Calculations on the reaction WOCl4 → WOCl* + Cl* + Cl* + Cl* (in which further bonds part too) on clean W(110) surface (1.13 nm² slab cell, gas phase at 10 Pa) with transition-state theory on rev-vdW-DF2//r2SCAN+rVV10 (remark: this method missed its lab check on sticking probabilities; an upper limit; no saddle was found; other bonds change too; the adsorbed molecule has a nearly broken bond) yield a lg(r_net / s⁻¹) per site, competing pathways excluded, T = 150 °C of 4.1, a lg(r_net / s⁻¹) per site, competing pathways excluded, T = 250 °C of 4.1, a lg(r_net / s⁻¹) per site, competing pathways excluded, T = 350 °C of 4.1 and a lg(r_net / s⁻¹) per site, competing pathways excluded, T = 450 °C of 4.0.
Calculations on the reaction N-H* + HfCp2Me2 → N-Hf(C5H5)2Me* + CH4 (HfCp2Me2 = bis(cyclopentadienyl)dimethylhafnium) at a full inhibitor layer of acetic acid (bound by AcOH + NH2* → C2H3O2* + NH3; 4.3 per nm²) on amorphous Si3N4 surface with 4.3 NH2 nm⁻² and 4.3 NH nm⁻² (1.16 nm² slab cell, gas phase at 10 Pa) with transition-state theory on HSE06-D3(BJ)//r2SCAN+rVV10 (remark: not checked against measurements; from a constrained structure, not a true saddle; its edge-sharing tetrahedra may be unusually reactive; one patch of a glass that a learned potential made; the slab has a lower form; with estimated vibrations) yield a lg(r_net / s⁻¹) per site, competing pathways excluded, T = 150 °C of -16.4, a lg(r_net / s⁻¹) per site, competing pathways excluded, T = 250 °C of -13.8 and a lg(r_net / s⁻¹) per site, competing pathways excluded, T = 350 °C of -12.1.
Calculations on the reaction O-H* + HfCp(NMe2)3 → O-Hf(C5H5)(NMe2)2* + HNMe2 (HfCp(NMe2)3 = (cyclopentadienyl)tris(dimethylamido)hafnium) at a full inhibitor layer of butanoic acid (bound by nPrCOOH + OH* → C4H7O2* + H2O; 3.4 per nm²), less one molecule per cell, on amorphous SiO2 with 4.1 OH per nm² (1.45 nm² cell, gas at 10 Pa) with transition-state theory on rev-vdW-DF2//r2SCAN+rVV10 (remark: not checked against measurements; from a constrained structure, not a true saddle; one patch of a glass that a learned potential made; the separated products may be too high; the slab has a lower form; with estimated vibrations) yield a lg(r_net / s⁻¹) per site, competing pathways excluded, T = 150 °C of 4.1, a lg(r_net / s⁻¹) per site, competing pathways excluded, T = 250 °C of 4.1 and a lg(r_net / s⁻¹) per site, competing pathways excluded, T = 350 °C of 3.8.
With transition-state theory on HSE06-D3(BJ)//r2SCAN+rVV10, we obtain for the reaction O-H* + Ru(EtCp)2 → O-Ru(EtCp)* + EtCpH (Ru(EtCp)2 = bis(ethylcyclopentadienyl)ruthenium) at a full inhibitor layer of acetylacetone (enol) (bound by Hacac + OH* → C5H7O2* + H2O; 3.3 per nm²) on amorphous HfO2 with 6.7 OH/nm² (1.19 nm² slab cell, gas phase at 10 Pa) (remark: not checked against measurements; a higher saddle may lie on the way; a surface atom is drawn up, over an unknown barrier; an unconfirmed saddle; crowded by its periodic images; one patch of a glass that a learned potential made; with estimated vibrations) a lg(r_net / s⁻¹) per site, competing pathways excluded, T = 150 °C of -48.2, a lg(r_net / s⁻¹) per site, competing pathways excluded, T = 250 °C of -39.3 and a lg(r_net / s⁻¹) per site, competing pathways excluded, T = 350 °C of -33.3.
Calculations on the reaction Mo(CO)6 → Mo(CO)5* + CO* at a full inhibitor layer of 1-hexyne (bound by BuCCH → C6H9* + ½ H2; 5.9 per nm²) on clean Mo(110) surface (1.54 nm² slab cell, gas phase at 10 Pa) with transition-state theory on rev-vdW-DF2//r2SCAN+rVV10 (remark: not checked against measurements; from a constrained structure, not a true saddle; the final products' energy is unknown; with estimated vibrations) yield a lg(r_net / s⁻¹) per site, competing pathways excluded, T = 150 °C of -69.8, a lg(r_net / s⁻¹) per site, competing pathways excluded, T = 250 °C of -57.2 and a lg(r_net / s⁻¹) per site, competing pathways excluded, T = 350 °C of -48.6.
Calculations on the reaction [C4H7O]* + Hf(NEtMe)4 → NEtMe* + [C4H7O]Hf(NEtMe)3* (Hf(NEtMe)4 = tetrakis(ethylmethylamido)hafnium) at a full inhibitor layer of butanal (bound by butanal → C4H7O* + ½ H2; 3.8 per nm²), less one molecule per cell, on clean Ru(0001) surface (1.57 nm² slab cell, gas phase at 10 Pa) with transition-state theory on optB88-vdW//r2SCAN+rVV10 (remark: not checked against measurements; the product can fall back, so it assumes a further step that takes 1 s; with estimated vibrations) yield a lg(r_net / s⁻¹) per site, competing pathways excluded, T = 150 °C of -3.8, a lg(r_net / s⁻¹) per site, competing pathways excluded, T = 250 °C of -4.6 and a lg(r_net / s⁻¹) per site, competing pathways excluded, T = 350 °C of -6.8.
With transition-state theory on rev-vdW-DF2//r2SCAN+rVV10, we obtain for the reaction Ru(tmm)(CO)3 → Ru(tmm)(CO)2* + CO (Ru(tmm)(CO)3 = tricarbonyl(trimethylenemethane)ruthenium) at a full inhibitor layer of butylphosphonic acid (bound by BuPO3H2 + OH* → PC4H10O3* + H2O; 4.5 per nm²) on hydroxylated monoclinic ZrO2(-111) facet bearing 4.5 bridging OH groups per square nanometer (1.33 nm² slab cell, gas phase at 10 Pa) (remark: not checked against measurements; a surface atom is drawn up, over an unknown barrier; from a constrained structure, not a true saddle; the final products' energy is unknown; the reference layer relaxed to a lower form; with estimated vibrations) a lg(r_net / s⁻¹) per site, competing pathways excluded, T = 150 °C of -100.6, a lg(r_net / s⁻¹) per site, competing pathways excluded, T = 250 °C of -81.5 and a lg(r_net / s⁻¹) per site, competing pathways excluded, T = 350 °C of -68.5.
Calculations on the reaction O-H* + Ru(EtCp)2 → O-Ru(EtCp)* + EtCpH (Ru(EtCp)2 = bis(ethylcyclopentadienyl)ruthenium) on amorphous Si2N2O (1.7 NH2/nm², 3.4 OH/nm², 3.4 NH/nm²) (1.18 nm² slab cell, gas phase at 10 Pa) with transition-state theory on r2SCAN+rVV10 (remark: this method missed its lab check on sticking probabilities; its edge-sharing tetrahedra may be unusually reactive; one patch of a glass that a learned potential made; the slab has a lower form) yield a lg(r_net / s⁻¹) per site, competing pathways excluded, T = 150 °C of -20.4, a lg(r_net / s⁻¹) per site, competing pathways excluded, T = 250 °C of -15.6, a lg(r_net / s⁻¹) per site, competing pathways excluded, T = 350 °C of -12.4 and a lg(r_net / s⁻¹) per site, competing pathways excluded, T = 450 °C of -10.2.